Computed values

CdAlSbS (R3m) / DD-RSH-CAM with spin-orbit coupling / calculated energy band gap 1.0 eV
Ga10Sn2O19 (Cmc21) / HSE06 / calculated energy band gap 2.9 eV
PtICl (R-3m) / HSE06 / calculated energy band gap 2.1 eV
Ge4 Mg1 O9 (P321, trigonal) / HSE06 / calculated energy band gap 4.3 eV
BaSnS3 (P212121) / HSE06 / calculated energy band gap 3.3 eV
Pr15YI16O80 (C2) / HSE06 (remark: 4f levels left out) / calculated energy band gap 3.1 eV
Cr2GaC MAX phase / PBEsol / calculated energy band gap 0.0 eV; vs experiment: band gap = 0 eV (Cr2AlC type, a metal, no gap)
AgMgGaTe3 (Cc) / r2SCAN+rVV10 / calculated energy band gap 1.2 eV
Ge1 Sb4 Se7 (P-3m1, trigonal) / r2SCAN+rVV10 / calculated energy band gap 0.2 eV
ordered Ga0.75Al0.25N (Pm, monoclinic) / G0W0 with spin-orbit coupling / calculated energy band gap 4.1 eV; vs experiment: Ga0.75Al0.25N (alloy): optical gap = 4.2 eV (film, nanostructure, 10 K, approximate absorption edge, waveguide layer in GaN quantum dot heterostructure, photoluminescence excitation)
Al4 C4 Sn1 (P6_3mc, hexagonal) / HSE06 / calculated energy band gap 1.4 eV
δ-AuSn (P6_3/mmc, hexagonal) / r2SCAN / calculated energy band gap 0.0 eV; vs experiment: band gap = 0 eV (B8_1, a metal, no gap)